Task: estimate the linear response in r²SCAN result for Ti₂AlB₂ [Cmmm].
Answer: electron-phonon coupling constant λ 0.24

Q: What does linear response in r²SCAN give for Sc2Ni2Cd3 [Cmmm]?
A: The electron-phonon coupling constant λ is 0.37.

Task: estimate the linear response in r²SCAN result for Y₄AsTe₃ [Cmmm].
Answer: electron-phonon coupling constant λ 0.35

Task: estimate the linear response in r²SCAN result for CaRhAs₂ [Pnma].
Answer: electron-phonon coupling constant λ 0.43

Task: estimate the linear response in PBEsol result for YAu₂Si₂ [I4/mmm].
Answer: electron-phonon coupling constant λ 0.36

Task: estimate the linear response in r²SCAN result for Cu₃SiS₄ [I-42m].
Answer: electron-phonon coupling constant λ 0.38

Q: What does linear response in r²SCAN give for NbPt6Ga [Fm-3m]?
A: The electron-phonon coupling constant λ is 0.23.

Task: estimate the linear response in r²SCAN result for Ba₂PdIn₃ [Cm].
Answer: electron-phonon coupling constant λ 0.24

Q: What does linear response in r²SCAN give for MAX-phase Ti₂GaN?
A: The electron-phonon coupling constant λ is 0.29.

Q: What does linear response in r²SCAN give for Zr₃Ru [I-42m] (spin-orbit: if heavy)?
A: The electron-phonon coupling constant λ is 1.26.

Q: What does linear response in PBEsol give for anti-CdI2-type Ag₂F?
A: The electron-phonon coupling constant λ is 0.26.

Q: What does linear response in r²SCAN give for α-V₃S?
A: The electron-phonon coupling constant λ is 0.62.

Q: What does linear response in r²SCAN give for Sr2CuGa [Amm2] (spin-orbit: if heavy)?
A: The electron-phonon coupling constant λ is 0.46.

Task: estimate the linear response in r²SCAN result for Zr2TcRu [Fm-3m].
Answer: electron-phonon coupling constant λ 0.16

Q: What does linear response in r²SCAN give for NiZnAl₄ [I4/mcm] (spin-orbit: if heavy)?
A: The electron-phonon coupling constant λ is 0.38.

Task: estimate the linear response in r²SCAN result for NdThSb2 [I41/amd].
Answer: electron-phonon coupling constant λ 0.24

Task: estimate the linear response in r²SCAN result for NiSi2 [Fm-3m].
Answer: electron-phonon coupling constant λ 0.27

Task: estimate the linear response in r²SCAN result for SrMg3Ga [P21/m].
Answer: electron-phonon coupling constant λ 0.33

Task: estimate the linear response in r²SCAN result for Tm₂Ni₂Sn [P4/mbm].
Answer: electron-phonon coupling constant λ 0.40

Q: What does linear response in r²SCAN give for C49 HfSi₂ [Cmcm]?
A: The electron-phonon coupling constant λ is 0.25.

Q: What does linear response in r²SCAN give for Mo₆ZnSi [Pm-3]?
A: The electron-phonon coupling constant λ is 0.41.

Task: estimate the linear response in r²SCAN result for Zr₂Ni₁₂P₇ [P-6].
Answer: electron-phonon coupling constant λ 0.25

Q: What does linear response in r²SCAN give for NaBa3O2 [P21/m] (remark: relaxed again into space group Cmcm)?
A: The electron-phonon coupling constant λ is 0.30.

Task: estimate the linear response in PBEsol result for Ti2InN [P63/mmc].
Answer: electron-phonon coupling constant λ 0.40

Task: estimate the linear response in r²SCAN result for ScHf₅N₅ [C2/m].
Answer: electron-phonon coupling constant λ 0.53

Task: estimate the linear response in r²SCAN result for PrPdAl [P-62m].
Answer: electron-phonon coupling constant λ 0.49

Q: What does linear response in r²SCAN give for Ni7Sn8 [P2/m]?
A: The electron-phonon coupling constant λ is 0.243.

Task: estimate the linear response in r²SCAN result for V₂BC [Cmcm].
Answer: electron-phonon coupling constant λ 0.60

Task: estimate the linear response in r²SCAN result for Sc₄Ni₂C₅ [Pmm2].
Answer: electron-phonon coupling constant λ 0.26

Task: estimate the linear response in r²SCAN result for Ti3Ga2Al3 [Pmmm].
Answer: electron-phonon coupling constant λ 0.22

Q: What does linear response in PBEsol give for Sc₅SeS₄ [R-3m]?
A: The electron-phonon coupling constant λ is 0.70.

Q: What does linear response in PBEsol give for Ge₂SiAs₃ [P-3m1]?
A: The electron-phonon coupling constant λ is 0.79.